Calculated properties

methylated a-SiO2 representing SiOCH, with surface densities of 2.8 nm⁻² for Si-CH3 and 1.4 nm⁻² for OH, reaction C4H12NSi* + H2O → C4H13NOSi + H* at a full inhibitor layer of bis(dimethylamino)dimethylsilane (bound by SiMe2(NMe2)2 + H* → SiC4H12N* + C2H7N; 0.7 per nm²), simulation cell cross-section 1.45 nm² | r2SCAN+rVV10 (remark: one patch of a glass that a learned potential made; the slab may have a lower form) | Si–O separation at the saddle point for the bond that forms 1.87 Å | H–O separation at the saddle point for the bond that forms 1.58 Å | O–H separation at the saddle point for the bond that breaks 1.01 Å | Si–O separation at the saddle point for the bond that breaks 2.19 Å | lower bound on the magnitude of the imaginary vibrational frequency at the transition state 243 cm^-1 | zero-point energy correction to the transition-state energy relative to the separated reactants 0.11 eV
amorphous HfO2 with 6.7×10¹⁴ OH/cm², reaction SiPh(OMe)3 → SiPh(OMe)2* + OMe* (SiPh(OMe)3 = trimethoxy(phenyl)silane), simulation cell cross-section 1.19 nm² | r2SCAN+rVV10 (remark: one patch of a glass that a learned potential made; other bonds change too) | Si–O separation at the saddle point for the bond that forms 1.64 Å | O–Hf separation at the saddle point for the bond that forms 2.07 Å | Si–O separation at the saddle point for the bond that breaks 2.27 Å | lower bound on the magnitude of the imaginary vibrational frequency at the transition state 80 cm^-1
Si(100)-(2×1) passivated with one H per dimer atom (two per dimer), etch step (*Si)Si(OH)3 + H2O(g) → *SiH + Si(OH)4(g) (H2O breaking the last Si-Si back bond; once the site has reacted with 2 H2O), 1.18 nm^2 surface supercell | r2SCAN+rVV10 | interatomic Si-O distance in the activated complex (bond made by the reaction) 1.86 Å | interatomic Si-H distance in the activated complex (bond made by the reaction) 2.86 Å | oxygen-hydrogen distance in the transition-state geometry, for the bond that breaks 0.98 Å | Si-Si distance at the transition state, a bond that the reaction breaks 2.85 Å | lower bound on ν‡, the imaginary frequency at the saddle point 65 cm^-1
a-Si3N4 with 4.3 NH2/nm² and 4.3 NH/nm², etch step (*N)2SiF2 + H2O(g) → (*N)SiF2(OH) + *NH (H2O breaking the Si-N back bond; once the site has reacted with 1 HF), Si site with initial bond lengths Si-F 1.59, 1.61 Å and Si-N 1.73, 1.75 Å, breaking the 1.73 Å bond, 1.16 nm² cell | r2SCAN+rVV10 (remark: one patch of a glass that a learned potential made; one site of one small amorphous model; the surface is metastable, as it has a lower form) | Si-O distance at the transition state (a bond that the reaction forms) 1.95 Å | N-H distance at the transition state (a bond that the reaction forms) 1.33 Å | oxygen–hydrogen separation in the transition state for the bond that breaks 1.16 Å | silicon–nitrogen separation in the transition state for the bond that breaks 2.10 Å | ν_imag(TS) (lower bound) 714 cm^-1